compound  system  method  remark  shortest distance from the molecule's H to the surface's Hf [Å]  net Bader charge of the adsorbed molecule [e]
a-HfO2 (6.7 OH/nm²)  bis(ethylcyclopentadienyl)ruthenium adsorbed, supercell area of 1.19 nm²  r2SCAN+rVV10  crowded by its periodic images; one patch of a glass that a learned potential made  2.99  0.01